According to EAM (force field), Al1 Pd6 Ta1 (space group P4/mmm) has a lowest optical phonon at the zone centre (negative if imaginary) of 84.75 cm⁻¹.
According to PET-OMAD-S+D3(BJ) (machine-learned potential), Al1 Mg1 Rh1 Ti1 (space group F-43m) has a longitudinal speed of sound in a polycrystal of 6.218 km/s, a transverse speed of sound in a polycrystal of 3.268 km/s and an elastic Debye temperature of 446.7 K.
At the DFT (PBEsol) level, O4 Ti1 V1 (space group Pnc2) shows a Poisson's ratio (Hill average) of 0.328, a longitudinal speed of sound in a polycrystal of 8.765 km/s, a transverse speed of sound in a polycrystal of 4.437 km/s and an elastic Debye temperature of 691.2 K.
At the DFT (PBEsol) level, MnFe7 (space group Fm-3m) (remark: doubtful: two programs disagree under PBEsol) shows a density of states within about 0.2 eV of the Fermi level of 1.148 states/eV per atom and a spin polarisation near the Fermi level of -24.95 %.